Co2PtPd (P4/nmm), (100) surface, 6.6 Å film / r²SCAN / density of electronic states g(E) within roughly 0.2 eV on either side of the Fermi level: 0.932 states/eV per atom / spin polarization around the Fermi energy: -63.32 % / largest on-site spin moment: 2.240 μ_B
AgInBi (Immm) / PET-OMat-S (machine-learned potential) / formation energy: 0.05 eV/atom
(11-20)-oriented ordered Ga0.5Al0.5As surface (P-3m1), d_slab = 9.4 Å / SCAN+rVV10 (remark: doubtful: it includes the strain energy of another functional's geometry) / specific surface energy: 0.73 J/m2
ordered Mg0.125Zn0.875O (C2) / EV93 / calculated widest DOS gap near the Fermi level E_F: 1.383 eV / calculated gap between the highest occupied and lowest unoccupied levels: 1.383 eV
BaIrGa2 (P63/mmc), Pb_Ga, 1/16 substitution / r²SCAN / length of lattice vector a: 4.324 Å / unit-cell parameter c: 11.86 Å / mean distance between the dopant and its 6 nearest neighbours: 2.905 Å / atomic volume change ΔΩ/Ω_0: 1.261 %
Cr3CAs (Cmcm), Cr_As^0, 30-atom host supercell / r²SCAN (remark: not the ground state; doubtful: the cells may be in different spin or electronic states, so their differences needn't come from the stated change) / density of electronic states g(E) within roughly 0.4 eV on either side of the Fermi level: 0.734 states/eV per atom / spin polarization around the Fermi energy: 10.78 % / total magnetization of the cell: 17.61 μ_B / largest on-site spin moment: 2.248 μ_B
(11-20)-oriented ordered HfAs0.5P0.5 surface (P63/mmc), d_slab = 9.2 Å / r²SCAN / density of electronic states g(E) within roughly 0.2 eV on either side of the Fermi level: 0.420 states/eV per atom
Pt3Ag (C2/m), neutral O interstitial, 36-atom cell / r²SCAN / density of electronic states g(E) within roughly 0.4 eV on either side of the Fermi level: 0.940 states/eV per atom